We ran ωB97X-D3(BJ) on gaseous CF2ClBr⁺ (doublet, cation of: bromochlorodifluoromethane) and found that its fluorine–carbon–fluorine angle is 113 degrees.